Calculated properties

Formula  System  Method  Remark  Result
loss of one H atom from adsorbed CH₃OH to the Rh(111) surface, leaving CH₃O* and H*, at a CO precoverage of 6.0 per nm²  1.01 nm² surface supercell  harmonic transition-state theory on r2SCAN+rVV10//rev-vdW-DF2  the same calculation in rev-vdW-DF2 missed its lab check on clean surfaces' barriers; any barrier to entering the layer is left out; the slab's lower magnetic state isn't used  log10 of the reactive uptake coefficient at 300 °C, excluding site blocking by the layer -2.2
the reaction O2* → 2 O* on Ru(0001) precovered with 1.9 (Cp) per nm²  1.59 nm² cell  harmonic transition-state theory on RPBE//rev-vdW-DF2  any barrier to entering the layer is left out; the saddle is mainly another motion than the bond's breaking  log10 of the reactive uptake coefficient at 300 °C, excluding site blocking by the layer 0.0
MoOCl₄* → MoCl₄* + O* on Mo(321) precovered with 10.8 O/nm²  1.11 nm² surface supercell  harmonic transition-state theory on r2SCAN+rVV10//rev-vdW-DF2  the same calculation in rev-vdW-DF2 missed its lab check on clean surfaces' barriers; the layer rearranges into a higher form than its reference, and a lower one may exist; the barrier may be far too high, as the top wasn't joined to the reactant; no saddle, as the path falls straight to the products; may be too fast, as any rise to the separated fragments isn't counted  log10 of the reactive uptake coefficient at 300 °C, excluding site blocking by the layer 0.0
the reaction [CH3][N]1[SiH]2[N]([CH3])[C]12[CH3]* → cyclo[C(CH3)(NCH3)N(CH3)SiH]* on Ir(111)  -  harmonic transition-state theory on r2SCAN+rVV10//rev-vdW-DF2  the same calculation in rev-vdW-DF2 missed its lab check on barriers; it probably has a faster way to split; further bonds break past the saddle  log₁₀ of the surface reaction probability per collision from the gas phase at 300 °C 0.0